Simulation summary

HSE06 on r²SCAN geometries run on amorphous InGaZnO4 (cooled at 3 K/ps), In atom (neighbours O at 2.03, 2.10, 2.13, 2.15 and 2.22 Å; nearest metal Ga at 3.09 Å; 2.47 Å from the defect) at an O vacancy (charge +1; the missing O was bonded to 1 In and 2 Ga; nearest metals Ga at 1.8 Å, Ga at 2.0 Å, In at 2.5 Å, In at 3.2 Å and Ga at 3.7 Å) (remark: a learned potential made the glass; this form is never the stable one in HSE06) finished: s-orbital spin population in the atom's PAW sphere = -0.001 electrons, p spin population ρp inside the atom's PAW sphere = 0.001 electrons, d-orbital spin population in the atom's PAW sphere = 0.003 electrons